Task: estimate the transition-state theory on rev-vdW-DF2//r²SCAN+rVV10 result for the etch step Cl2(g) → 2 Cl (near the surface, with no covalent bond to it), with none of the surface's bonds parted (the first reaction of Cl2 near the C-C dimer bond of (*C)2(*CH)CH) on diamond(100)-2×1 with two H per surface dimer, one on each atom (1.01 nm² supercell) (remark: r2SCAN+rVV10 missed its lab check on barriers; a spin crossing wasn't calculated; another bond may react more easily; its electronic state is in doubt).
Answer: log10 of the reaction rate per free site (s⁻¹) from the gas at 1 Torr and 25 °C -15.0, log10 of the reaction rate per free site (s⁻¹) from the gas at 1 Torr and 250 °C -7.1, log10 of the reaction rate per free site (s⁻¹) from the gas at 1 Torr and 600 °C -2.7, log10(k/s⁻¹) from the adsorbed state at 25 °C -8.2 and log10(k/s⁻¹) from the adsorbed state at 250 °C 0.7

Q: What does r²SCAN give for Ru substituting for W at the (114)[1-10] symmetric tilt grain boundary in C11b WSi2 (substituting for W 0.6 Å from the boundary plane, one solute atom per 0.82 nm²) (remark: not checked against measurements)?
A: The ΔE<sub>seg</sub> from a substitutional site in bulk WSi<sub>2</sub> (negative = attractive) is -0.87 eV.

Q: What does RPBE//rev-vdW-DF2 give for Ta(CH3)3Cl2 adsorbed on Si-terminated TaSi2(10-12) precovered with 6.5 I per nm² (1.53 nm² cell) (remark: the same calculation in rev-vdW-DF2 missed its lab check on clean surfaces; the surface itself rearranges; an adsorbed state may be short-lived; the search may have missed a lower arrangement of the layer)?
A: The adsorption energy (negative values indicate binding) is 0.28 eV.

Task: estimate the HISS result for H interstitial near the amorphous La<sub>2</sub>O<sub>3</sub>/amorphous SiO<sub>2</sub> interface (2.4 Å from interface 1 in a-SiO<sub>2</sub>, bonded to 1 O for q = +1 and to 1 Si for q = -1) (remark: one site in one model; includes a wider rearrangement of the stack; not converged with the cell's size; the same calculation in HSE06 missed its lab check).
Answer: effective correlation energy U for defect charge q = 0 -2.00 eV

Task: estimate the RPBE//r²SCAN+rVV10 result for the etch step Br2(g) → Br (held as an anion, near the surface but with no covalent bond to it) + Br (on a further Si and its neighbour Si), with the surface's Si-Si parted (the first reaction of Br2 near the Si-Si dimer bond of (*Si)2(*SiH)SiBr) on Si(100)-(2×1), with one H on each dimer atom (1.18 nm² cell) (remark: r2SCAN+rVV10 missed its lab check on barriers; another bond may react more easily).
Answer: activation energy from the adsorbed state 0.53 eV, barrier height relative to the separated reactants 0.63 eV, reverse barrier -0.13 eV and overall barrier height (largest energy of any state relative to any preceding state) 0.76 eV

Q: What does harmonic transition-state theory on rev-vdW-DF2 give for splitting of IrCl(CO)<sub>3</sub>* into IrCl(CO)<sub>2</sub>* and CO* on the (111) face of iridium with preadsorbed boron at 21.3 × 10¹⁴ cm⁻² (supercell area of 1.03 nm²) (remark: this method missed its lab check on clean surfaces' barriers; the barrier may be too high, as the path starts above the reactants' lowest state; the search may have missed a lower arrangement of the layer; may be too fast, as any rise to the separated fragments isn't counted)?
A: The log10 of the reactive sticking coefficient at 300 °C is 0.0.

Task: estimate the DD-PBE0 on HSE06 geometries result for Mo on In's site in bixbyite In2O3 (space group Ia-3) (charge +2, spin 1/2, on the In site with 6 O at a mean 2.19 Å, about C2 symmetry, nucleus: In with 6 O at 2.11 to 2.29 Å, 3.39 Å from the atom with the most spin, mean of 2 alike).
Answer: e²Qq/h of ¹¹⁵In 129 MHz and spin density integrated over the atom's Voronoi cell 0.010 electrons

Task: estimate the r²SCAN+rVV10 result for an N atom (in NH2; bonded to 2 H, and to 2 Cu of the surface) of the adsorbed product of the step NH3 → NH2* + H* (NH3 dissociates at a bond to H) on clean Cu(110) (0.93 nm⁻² coverage) (remark: the product may have lower forms).
Answer: N–H bond length 1.01 Å, N–Cu bond length to the surface 1.93 Å and vertical distance above the highest heavy atom of the adsorbate-free surface 1.6 Å

Task: estimate the RPBE on r²SCAN geometries result for the recoil ejection of HfCl from the surface of (-111) surface of monoclinic HfO<sub>2</sub>, originally clean, then dosed with 3.1 HCl per nm² (outward momentum normal to the surface imparted to the entire HfCl moiety, attached via 5 Hf–O bonds with its Hf lying 2.47 Å beneath the topmost atom, 1.31 nm² simulation cell, 0 K) (remark: not checked against measurements).
Answer: E<sub>removal</sub> (neutral HfCl to infinite separation, unrelaxed) 17.60 eV

Q: What does DD-RSH-CAM give for the Ce<sub>Si</sub> defect in zircon-type ZrSiO<sub>4</sub> (remark: a charge may not be stable; not checked against measurements)?
A: The emission FWHM at 300 K for hole capture in charge state -1 is 0.83 eV.

Q: What does r²SCAN+rVV10 give for the reaction Nb-O + H2 → Nb-H + H-O of one molecule with one Nb-O bond in a-Nb<sub>2</sub>O<sub>5</sub> (state: product, site: one 3.99 Å bond selected for low TS energy, attacked Nb neighbours: 6 O, leaving O neighbours: 2 Nb, angles to the bond at O: 55°, 167°) (remark: a learned potential made the glass; other bonds change too; reducing the cations instead may be far more favourable; the attacked bond doesn't fully break)?
A: The Bader charge on Nb at the site of attack is 2.71 e, the partial charge (Bader) on the leaving O is -1.24 e, the net Bader charge on the reacting molecule's attacking H is -0.39 e and the Bader effective charge of the H atom that undergoes transfer is 0.66 e.

Task: estimate the PBEsol on HSE06 geometries result for the Hg<sub>Mg</sub> defect in magnesia (charge +1, spin 1/2, about D4h symmetry, nucleus: Hg with 6 O at 2.17 to 2.29 Å, part of the defect and with the most spin) (remark: the isotropic part lacks core polarization).
Answer: isotropic ¹⁹⁹Hg hyperfine coupling a -680 MHz and anisotropic ¹⁹⁹Hg hyperfine constant b (A∥ = a + 2b) -135 MHz

Q: What does PBEsol on r²SCAN geometries give for an O vacancy (3.7 Å into the amorphous Al2O3 from the electrode's outer plane; nearest its centre are Al at 1.7 Å, Al at 1.8 Å and Al at 1.9 Å) in a stack of amorphous Al2O3 between Mo(110) electrodes with 6.2 more O per nm² (remark: atoms' shifts narrowly missed their lab check; one small model of the interface; the stack has a lower, rebuilt form)?
A: The initial-state Al 2p binding energy shift due to the defect, for a single atom 3.2 Å from the defect centre is -0.02 eV, the initial-state O 1s binding energy shift due to the defect, for a single atom 3.4 Å from the defect centre is 0.03 eV and the initial-state Al 2p binding energy shift due to the defect, for a single atom 3.7 Å from the defect centre is 0.00 eV.

Q: What does HSE06 give for a Si atom (bonded to 4 O at 1.60 to 1.63 Å; bonded to the added O; 3.1 Å into the amorphous SiO2 from the interface) at a Si dangling bond (backed by three O) with added OH (charge 0; 2.6 Å into the amorphous SiO2 from the interface) in a stack of (001)Si/SiO<sub>2</sub> structure (remark: one small model of the interface)?
A: The IAO partial charge on Si in the ground state is 1.83 e.

Task: estimate the r²SCAN result for C on Al's site next to La on Al's site in α-Al2O3 (space group R-3c) (charge -1, atom: O with 1 C at 1.38 Å, 2 Al at 1.95 Å and 1 La at 2.20 Å, 1.4 Å from the defect).
Answer: net Bader charge on O in the ground state -1.45 e and change in O Bader charge relative to the perfect crystal 0.22 e

Task: estimate the rev-vdW-DF2 result for SiH<sub>3</sub>SiH<sub>2</sub> on Si-terminated NbSi<sub>2</sub>(10-12) with a preadsorbed N(CH<sub>3</sub>)<sub>2</sub> density of 3.9 × 10¹⁴ cm⁻² (supercell area of 1.53 nm²) (remark: the surface itself rearranges; the layer rearranges into a higher form than its reference, and a lower one may exist; an adsorbed state may be short-lived).
Answer: adsorbate net charge from Bader charge analysis -0.66 e, Δφ on adsorption 0.11 eV and wavenumber of the stiffest harmonic adsorbate mode 2067 1/cm

Q: What does HSE06 give for interstitial H near the interface of amorphous Al2O3 on ZnO(11-20) (1.9 Å from interface 1 in a-Al<sub>2</sub>O<sub>3</sub>, bonded to 1 O for q = +1 and to 1 Al for q = -1) (remark: one site in one model; one charge is only metastable; this method missed its lab check; includes rebonding)?
A: The configuration-coordinate difference ΔQ between the +1 and 0 charge states is 5.3 amu^½ Å.

Q: What does r²SCAN+rVV10 give for a neutral Pb atom on Si's site in clean Si(001) 2×1 surface, four-dimer cell (1.18 nm² supercell)?
A: The average bond length between a Pb atom in the sixth atomic layer and its host neighbors is 2.58 Å and the mean Pb–host bond distance at a ninth-layer site is 2.57 Å.

Q: What does harmonic transition-state theory on optB88-vdW//rev-vdW-DF2 give for Si<sub>3</sub>H<sub>8</sub>* + Br* ⟶ SiH<sub>3</sub>SiH<sub>2</sub>SiH<sub>2</sub>* + HBr* on the mixed Sc-Si termination of ScSi(010) with axes c < a < b (remark: the same calculation in rev-vdW-DF2 missed its lab check on barriers; an adsorbate has partly split; no saddle, and the path may rise further)?
A: The log10 of the reverse rate constant in s⁻¹ at 300 °C, per site at unit coverages is 8.6.

Task: estimate the LAK on r²SCAN geometries result for an H atom (of a hydroxyl; nearest O at 0.991 and 1.76 Å; its O has Ga at 1.90 Å (which has 4 O), Zn at 2.19 Å (4 O), Zn at 2.41 Å (4 O)) at interstitial H (charge +1; as a hydroxyl; nearest metals Zn at 2.4 Å, Ga at 2.5 Å, Zn at 2.6 Å, Zn at 2.6 Å and Zn at 2.8 Å) in amorphous GaZnO_x (Ga/Zn = 1/5) (remark: such values missed their lab check, which had only other elements; a learned potential made the glass; includes a lasting rearrangement of the glass).
Answer: ²H quadrupole coupling constant C_Q 0.219 MHz and electric field gradient asymmetry parameter 0.01

Task: estimate the rev-vdW-DF2 result for surface-bound CH<sub>3</sub>N(CH<sub>3</sub>)CH<sub>2</sub>CHN(CH<sub>3</sub>)CH<sub>3</sub> on aluminum-terminated NiAl(100) (remark: this method missed its lab check).
Answer: ΔE<sub>form</sub> with CH<sub>4</sub>, NH<sub>3</sub> and H<sub>2</sub> gases as the energy reference 3.84 eV

Q: What does r²SCAN give for an O atom (bonded to 2 In and 2 Zn; 2.68 Å from the defect) at an O vacancy holding two H (charge 0; as two H on metals; the missing O was bonded to 2 In and 2 Zn; nearest metals Zn at 1.9 Å, In at 2.2 Å, In at 2.5 Å, Zn at 2.7 Å and Zn at 3.6 Å) in amorphous InZnO_x (In/Zn = 1/5) (remark: such values missed their lab check; a learned potential made the glass)?
A: The oxygen-17 quadrupolar coupling C_Q is 3.30 MHz and the electric field gradient asymmetry parameter is 0.15.

Q: What does r²SCAN on r²SCAN+rVV10 geometries give for a freestanding (100)-oriented Hf<sub>0.5</sub>Zr<sub>0.5</sub>O<sub>2</sub> thin film 6 cation layers thick, cut from the ferroelectric orthorhombic Pca2_1 phase (c-axis polarization, alternating hafnium and zirconium planes, NH<sub>3</sub> uptake of 2 per 26 Å² per side) (remark: not checked against measurements; the bare film is only metastable)?
A: The mean NH<sub>3</sub> uptake energy per molecule, relative to the adsorbate-free film (negative if downhill) is -0.855 eV.

Task: estimate the r²SCAN+rVV10 result for Sr-doped polar orthorhombic HfO<sub>2</sub> (Pca2₁) with Sr on 6.25% of cation sites and charge-compensating vacancies on 3.12% of O sites (film constrained in plane to the (111) net of the polar phase, biaxially strained by -2%, own lowest-energy orientation, alloy modeled by one Hf<sub>30</sub>Sr<sub>2</sub>O<sub>62</sub> SQS) (remark: not checked against measurements).
Answer: energy above the polar Pca2_1 film 0.0 meV per formula unit

Q: What does r²SCAN molecular dynamics give for one impact of a neutral 15 eV Ar atom on clean Ru(0001) (normally incident, aimed 0.77 Å from a top-layer Ru atom and 1.30 Å from one 2.0 Å deep, substrate temperature 0 K, depths relative to the highest substrate atom, negative above it) (remark: one trajectory, not a mean)?
A: The slab KE at t = 64.8 fs is 3.20 eV, the slab KE at t = 76.3 fs is 3.70 eV, the slab KE at t = 87.5 fs is 2.94 eV, the slab KE at t = 109.7 fs is 2.47 eV, the slab KE at t = 120.8 fs is 2.58 eV and the slab KE at t = 162.4 fs is 4.41 eV.

Q: What does DD-RSH-CAM give for the Sc<sub>Zn</sub> defect in cubic ordered Mg<sub>0.125</sub>Zn<sub>0.875</sub>Se (space group F-43m, cubic) (chemically ordered alloy, 4b site, 4 Se neighbors, mean bond length 2.47 Å) (remark: this method missed its lab check on levels)?
A: The 0–0 transition energy for hole capture starting from charge state 0 is 2.94 eV, the E<sub>rel</sub> (h⁺ capture at q = 0) is 0.30 eV, the mean phonon energy E<sub>ph</sub> for capture of a hole by the 0 charge state is 26 meV, the lower limit of the Huang-Rhys parameter for hole capture at q = 0 is 11.7, the classical barrier for nonradiative hole capture in charge state 0 is 5.79 eV and the photoluminescence peak energy for radiative recombination of a valence-band hole with the defect in charge state 0 is 2.64 eV.

Q: What does ωB97X-D3(BJ) give for the transition state of the gas-phase ligand exchange SiBr4 + BCl3 → SiBr3Cl + BBrCl2 (singlet path)?
A: The imaginary frequency magnitude is 70 1/cm and the q<sub>Hirshfeld</sub> (first reactant fragment) is 0.10 e.

Task: estimate the rev-vdW-DF2 result for the reaction of gaseous ZrCl<sub>4</sub> with 8 SiH<sub>3</sub>Cl(g) to give solid ZrSi<sub>2</sub>, 6 SiCl<sub>2</sub>(g) and 12 H<sub>2</sub>(g) (remark: this method missed its lab check, putting depositions too far uphill).
Answer: ΔE<sub>el</sub> for the reaction 7.92 eV, reaction free energy at 200 °C with each gas at 1 bar 2.09 eV, reaction free energy at 300 °C with each gas at 1 bar 1.01 eV and reaction free energy at 400 °C with each gas at 1 bar -0.08 eV

Q: What does r²SCAN give for Ta-doped cubic SrTiO<sub>3</sub> (Pm-3m) with 6.25% of the Ti sites substituted (1.0×10²¹ cm⁻³) (periodic charge-neutral doping, pristine r2SCAN lattice constants, SOC not included) (remark: not checked against measurements; forms that distort the whole host were lower)?
A: The doping-induced shift of the lowest VBM-derived level is -0.178 eV, the spectral weight of the lowest sublevel of the split valence band edge is 11 %, the doping-induced shift of the second-lowest sublevel of the split valence band edge is -0.060 eV and the spectral weight w of the second-lowest-lying state split from the VB edge is 88 %.

Task: estimate the HSE06 result for Cl added to a Si dangling bond backed by two C and one N, near the interface between nitrided SiO<sub>2</sub> and the (11-20) face of 4H-SiC (d = 0.7 Å into 4H-SiC from interface 2) (remark: one site in one model; shallow levels aren't counted; a lower structure may be missing).
Answer: charge state of lowest formation energy for E<sub>F</sub> from E<sub>v</sub> to E<sub>c</sub> of 4H-SiC 0.00 e

Q: What does B3LYP-D4/C-PCM with no outer waters give for [Cu(H<sub>3</sub>SiO<sub>4</sub>)<sub>2</sub>]⁻(aq) (linear, singlet, ligand bound by 2 O, protonated at O ×6; ligand, in any protonation state: silicate)?
A: The highest harmonic vibrational frequency is 3822 1/cm.

Task: estimate the LAK on r²SCAN geometries result for a Zn atom (bonded to 4 O; 2.73 Å from the defect) at an O vacancy (charge +2; the missing O was bonded to 2 Ga and 1 Zn; nearest metals Ga at 1.4 Å, Zn at 2.2 Å, Ga at 2.5 Å, Zn at 2.7 Å and Zn at 2.8 Å) in non-crystalline In–Ga–Zn oxide with [In]:[Ga]:[Zn] = 2:1:3 (remark: such values missed their lab check; a learned potential made the glass; includes a lasting rearrangement of the glass).
Answer: QCC C_Q for Zn-67 -15.6 MHz